{"formula": "AlTiCS2", "sg": "Cmcm, #63", "xc": "PBEsol", "formation energy per atom [eV atom⁻¹]": -0.4}